With GFN1-xTB (tight binding), we obtain for orthorhombic AlGa3AsP2Sb in Pmm2 a cell volume per atom of 24 Å3/atom.